Simulation summary

Fm-3m Pt(100) on Pmc21 InGaN2(110) [wurtzite (10-10)], fit 4 by r²SCAN+rVV10 -> shortest distance across 2.06 Å, interface dipole 1.05 eV
Pnma Zr3N4(100) on P63mc ZnO(10-10) by r²SCAN+rVV10 with HSE06 band edges -> valence offset (film less substrate) 1.13 eV, conduction offset (film less substrate) 0.564 eV
Ni<sub>9</sub>Si<sub>2</sub>Sn (P4/mmm) by r²SCAN -> bulk modulus 218 GPa
CaAgTl (P-6m2) by r²SCAN -> volume 25.1 Å³/atom
Cu<sub>3</sub>Al (100) deposited on Ti<sub>2</sub>InN (0001) by r²SCAN+rVV10 -> work of separation 4.19 J/m², shortest distance across 2.49 Å, contact potential 0.0222 eV
In0.1875Al0.8125As/Al0.8125Ga0.1875As0.8125Sb0.1875 on GaAs(001) by HSE06 + SOC -> electron barrier from the first layer into the second -0.0384 eV, hole barrier from the first layer into the second -0.283 eV, calculated first layer's gap 1.85 eV, calculated second layer's gap 1.53 eV
HfN<sub>3</sub>Ta (Pnma) by r²SCAN -> net moment 0.00 μB/atom
SrHBr (001) deposited on MgO (100) by r²SCAN+rVV10 -> work of separation 0.277 J/m², shortest distance across 3.15 Å, interface dipole -0.242 eV